VB3 (R-3m) | r²SCAN | lattice constant a 2.934 Å | lattice constant c 24.96 Å
γ-manganese dioxide (C2/m), (001) facet, 6.0 Å film | GGA-PBEsol (remark: not the ground state) | surface energy 0.79 J/m²